Q: What does r2SCAN meta-GGA give for the (100) surface of monoclinic WMo (C2/m, No. 12) (film thickness 13.3 Å)?
A: The electron work function is 4.68 eV.

Q: What does r2SCAN meta-GGA give for the (001) surface of tetragonal Li4RhH4 (I4/m, No. 87) (film thickness 6.1 Å)?
A: The electron work function is 3.08 eV.

Q: What does r2SCAN meta-GGA give for the (11-20) surface of hexagonal HfMoN2 (P-6m2, No. 187) (film thickness 5.9 Å)?
A: The electron work function is 3.88 eV.

Task: estimate the DFT-LDA result for a nanosheet of rhombohedral VGe2As (R3m, No. 160) (3-layer stack).
Answer: electron work function 4.78 eV

Q: What does GGA-PBE give for the (001) surface of TiAl2 (I41/amd) (18.1 Å film)?
A: The electron work function is 4.00 eV.

Task: estimate the GGA-PBEsol result for the (11-20) surface of hexagonal AlCu (P-6m2, No. 187) (film thickness 6.9 Å).
Answer: electron work function 4.23 eV

Q: What does r2SCAN meta-GGA give for a (110)-cut slab of CoFe (roughly 8 angstroms thick)?
A: The electron work function is 4.90 eV.

Task: estimate the vdW-DF result for the (010) surface of monoclinic NiAgAl2 (C2/m, No. 12) (film thickness 7.1 Å).
Answer: electron work function 4.24 eV

Task: estimate the DFT-LDA result for the (111) surface of fluorite-type NiSi2 (film thickness 9.4 Å).
Answer: electron work function 4.74 eV
As measured, NiSi2 (Fm-3m) has a work function of 5.03 eV.

Task: estimate the PBEsol+U result for a (100)-cut slab of TiNbO4 (~10 Å slab cut parallel to the {110} planes of the tetragonal parent structure).
Answer: electron work function 4.81 eV

Q: What does GGA-PBE give for the (001) surface of cubic TaB (Fm-3m, No. 225) (film thickness 9.2 Å)?
A: The electron work function is 4.79 eV.
Measurements on TaB (Cmcm) find a work function of 2.9 eV.

Q: What does r2SCAN meta-GGA give for the (110) surface of tetragonal ScAg2 (I4/mmm, No. 139) (film thickness 10.1 Å)?
A: The electron work function is 4.07 eV.